Computed values

| compound | system | functional | remark | shortest O-Ta bond length between adsorbate and surface [angstrom] |
|---|---|---|---|---|
| MeOH adsorbed on bare θ-TaN(0001), ending in Ta | not dissociated, surface concentration 1.12E14 cm-2 | vdW-DF2 | the surface is metastable, as it has a lower form; at best metastable, as a reacted form is lower in r2SCAN+rVV10 | 2.29 |
| acetic acid adsorbed on bare Ta(110) | coverage 0.81 per nm², intact | rev-vdW-DF2 | at best metastable, as a reacted form is lower in r2SCAN+rVV10 | 2.13 |